Simulation summary

We ran HSE06 on Y4Ag4Se3STe4 [Pm] (+1.8% shear strain between [001] and [010]) (remark: doubtful) and found that its average electron effective mass is 0.58 m_e.

When cubic ordered CuI0.75Cl0.25 [P-43m] (-1.5% biaxial strain in the (001) plane) is calculated with GFN1-xTB (tight binding), the average electron effective mass is 0.22 m_e.

We ran PBEsol on cubic double perovskite Ba2NbO6Y (+1.6% biaxial strain in the (001) plane) (remark: doubtful) and found that its average electron effective mass is 0.68 m_e.

When orthorhombic C2N2S2Se [Pnma] (+1.2% biaxial strain in the (001) plane) is calculated with HISS, the average electron effective mass is 0.78 m_e.

When monoclinic Ba2O4Si [P2_1/m] is calculated with LAK, the average electron effective mass is 0.48 m_e.

We ran r²SCAN on K2TeO2F4 [I4/m] (on the lattice of Rb2TeO2F4) and found that its average electron effective mass is 0.93 m_e.

When rhombohedral yttrium manganese zirconium sulfide (Y2MnZrS6) [R3] is calculated with TM, the average electron effective mass is 1.47 m_e.

In experiments on unstrained CSi (α, P63mc), the electron mass is 0.62 m_e (weighted average over directions). We ran PBEsol on 36H-CSi (+4.5% shear strain between [0001] and [11-20]) and found that its average electron effective mass is 0.53 m_e.

We ran PBEsol on NaBa2O6Br [Fm-3m] and found that its average electron effective mass is 0.46 m_e.

We ran r²SCAN-L on CdI2-type S2Si and found that its average electron effective mass is 0.41 m_e.

When Cs2KRbMg2Cd2Sb4 [Fmm2] (-1.2% uniaxial strain along [100]) is calculated with LAK, the average electron effective mass is 0.18 m_e.

When orthorhombic Ca3NP2Y [Immm] (-1.5% uniaxial strain along [001]) is calculated with PBEsol, the average electron effective mass is 0.24 m_e.